First-principles data

[DD-r²SCAN] monoclinic HfO2 (space group P21/c), Tc on Hf's site, net spin 1 μB at charge +2 and 2 μB at charge +1 (remark: such values missed their lab check): vertical luminescence energy for conduction-band electron capture, initial defect charge +2 = 4.29 eV, optical ionization energy (vertical) for electron detrapping from charge +1 = 6.27 eV